DFT results

r2SCAN predicts that Na5WSbSe2S6 [#3] has a ΔEf of -0.95 eV per atom. r2SCAN gives Bi7SbO12 [P1] a hydrogenic donor binding energy of 4.9 meV, an effective Bohr radius of a hydrogenic donor of 40.3 Å and a static permittivity εs in the screened Coulomb potential of a point charge of 37.4. r²SCAN+rVV10 predicts that Cs3CuWS5 [#62] has a ΔEf of -1.05 eV per atom. a learned potential, on slabs that it relaxed and DFT didn't predicts that Ba4Nb12O19 [#139] has an area-weighted surface energy of the Wulff shape (MLIP-relaxed slabs, no DFT relaxation) of 1.08 J m-2, a surface area share of the dominant form in the equilibrium morphology (slabs relaxed by ML potential, not DFT) of 56 %, an equilibrium morphology flatness from MLFF-optimised slabs without DFT re-optimisation of 2.5, a Wulff shape elongation (MLIP-relaxed slabs, no DFT relaxation) of 1 and a Wulff particle sphericity Ψ (surface slabs relaxed by a machine-learning force field, not DFT) of 0.76. r2SCAN predicts that the (111) surface of Pt4Ge [Cmmm] has a surface energy σ of 1.52 J m-2. r2SCAN gives CsSc2OsS2 [#164] a V/N of 22.6 Å3/atom. r2SCAN gives Pt2Zn [#62] a D_calc of 17.25 g cm⁻³, a decomposition energy (negative if stable) of 5 meV atom⁻¹, a cohesive energy of 4.73 eV per atom and a total density of states (TDOS) at EF of 0.48 per eV per atom. HSE06 predicts that Ba3BiAs [#14] has a calculated band gap of 0.99 eV.